Computed values

a-HfO2 with an OH site density of 6.7 sites/nm², reaction O-H* + HfCp(NMe2)3 → O-Hf(C5H5)(NMe2)2* + HNMe2 (HfCp(NMe2)3 = (cyclopentadienyl)tris(dimethylamido)hafnium) at a full inhibitor layer of pyrrole (bound by pyrrole + OH* → C4H4N* + H2O; 3.3 per nm²), less one molecule per cell,, 1.19 nm² of surface per supercell | r2SCAN+rVV10 (remark: not checked against measurements; one patch of a glass that a learned potential made; the separated products may be too high) | reaction energy (from the separated reactants to the separated products) -1.13 eV
dissociative attachment process e + MoH(CO)3 → H⁻ + Mo(CO)3 in the gas phase | ωB97M-V//ωB97X-D3(BJ) (remark: not checked against measurements) | thermochemical threshold energy at 0 K 1.09 eV
a-InGaZnO4, H atom (neighbours Zn at 1.78 Å (which has 4 O); nearest O at 2.42 and 2.59 Å) with the most spin in its sphere at interstitial H (charge 0; as H on metal; nearest metals Zn at 1.8 Å, Zn at 2.7 Å, Ga at 3.0 Å, Ga at 3.3 Å and Ga at 3.3 Å) | HSE06 on r2SCAN geometries (remark: a learned potential made the glass; this form is never the stable one in HSE06) | net s spin on the atom (in its PAW sphere) 0.310 electrons
monoclinic ZrO2(-111), hydroxylated (4.5 bridging OH per nm²), MoCl5 adsorbed on a full inhibitor layer of acetylacetone (enol) (bound by Hacac + OH* → C5H7O2* + H2O; 3.0 per nm²), 1.33 nm² slab cell, gas phase at 10 Pa | transition-state theory on rev-vdW-DF2//r2SCAN+rVV10 (remark: not checked against measurements; the adsorbed precursor is ionized, so this holds only at about one per cell; with estimated vibrations) | log10 of the equilibrium fractional coverage by the intact molecule, ignoring reactions (400 °C) -9.7
diamond cubic Si (space group Fd-3m), interstitial Mn, charge +1, spin 2, about C3v symmetry, nucleus: Si with 4 Si at 2.36 to 2.41 Å and 1 Mn at 2.73 Å, 2.73 Å from the atom with the most spin, mean of 3 alike | DD-PBE0 on HSE06 geometries | net spin on the atom (in its Voronoi cell) 0.035 electrons
the reaction BH* → B* + H* on Ir(111) | r2SCAN+rVV10//rev-vdW-DF2 (remark: not checked against measurements) | reaction energy (each species adsorbed separately) 0.10 eV
the gas-phase reaction PH2(NMe2) → PH3 + MeN=CH2 | transition-state theory on PBE0-D3(BJ) (remark: not checked against measurements) | log10 of the high-pressure rate constant in s⁻¹ (200 °C) -21.1 | log10 of the high-pressure rate constant in s⁻¹ (300 °C) -15.1 | log10 of the high-pressure rate constant in s⁻¹ (400 °C) -10.9
the gas-phase dissociative ionization e⁻ + SnMe3(Me-amd) → SnMe2(Me-amd) + CH3⁺ + 2 e⁻, Me-amd: N,N'-dimethylacetamidinato | r2SCAN-D4//ωB97X-D3(BJ) (remark: not checked against measurements) | thermochemical threshold energy at 0 K 12.71 eV